Simulation summary

Compound & System & Method & Remark & Result \\
\hline
isolated neutral Ne–V atom pair & lowest electronic state found, interaction energy divided by the bare nuclear Coulomb repulsion & scalar-relativistic r2SCAN & not checked against measurements; r2SCAN's free V atom has a configuration that isn't the lowest in CCSD(T) & screening function at an interatomic distance of 0.7 Å 0.0348; screening function at an interatomic distance of 0.8 Å 0.0253; screening function at an interatomic distance of 0.9 Å 0.0189; screening function at an interatomic distance of 1 Å 0.0141; screening function at an interatomic distance of 1.1 Å 0.0101; screening function at an interatomic distance of 1.2 Å 0.00708 \\
an isolated pair of neutral Na and Xe atoms & lowest electronic state found, the interaction energy over the bare nuclei's repulsion & scalar-relativistic r2SCAN & not checked against measurements; the basis may hold a barely bound electron too tightly & screening function at an interatomic distance of 0.35 Å 0.123 \\
isolated neutral K–Ge atom pair & lowest electronic state found, interaction energy divided by the bare nuclear Coulomb repulsion & scalar-relativistic r2SCAN & not checked against measurements & screening function at an interatomic distance of 0.2 Å 0.257; screening function at an interatomic distance of 0.25 Å 0.196; screening function at an interatomic distance of 0.3 Å 0.152; screening function at an interatomic distance of 0.35 Å 0.121; screening function at an interatomic distance of 0.4 Å 0.0989; screening function at an interatomic distance of 0.45 Å 0.0818 \\
isolated neutral Ba–Lu atom pair & lowest electronic state found, interaction energy divided by the bare nuclear Coulomb repulsion & scalar-relativistic r2SCAN & not checked against measurements & screening function at an interatomic distance of 1.5 Å 0.00107; screening function at an interatomic distance of 1.6 Å 0.000785; screening function at an interatomic distance of 1.8 Å 0.000413; screening function at an interatomic distance of 2 Å 0.000210; screening function at an interatomic distance of 2.2 Å 9.67e-05; screening function at an interatomic distance of 2.4 Å 2.74e-05 \\